Simulation summary

Compound	Space group	Method	Result
monoclinic Zn2Li3SbO6	C2/m, monoclinic	DFT (r2SCAN)	rms displacement of Li along the a axis at 298 K 0.171 Å; square root of the b-axis mean-square displacement of Li at 298 K 0.147 Å; u_rms,∥c(Li, 298 K) 0.141 Å; rms displacement of Zn along the a axis at 298 K 0.070 Å; square root of the b-axis mean-square displacement of Zn at 298 K 0.069 Å; u_rms,∥c(Zn, 298 K) 0.100 Å
CaMgB14	Imma	DFT (r2SCAN)	rms displacement of B along the a axis at 298 K 0.056 Å; square root of the b-axis mean-square displacement of B at 298 K 0.059 Å; u_rms,∥c(B, 298 K) 0.056 Å